Calculated properties

indium aluminum oxide (InAlO2) in R-3m by r²SCAN -> surface energy of the most stable facet and termination 0.56 J m-2, work function Φ for the most stable facet and termination 3.90 eV
HfCoPt2 in P4/mmm by r²SCAN -> surface energy of the most stable facet and termination 1.87 J m-2, work function Φ for the most stable facet and termination 4.91 eV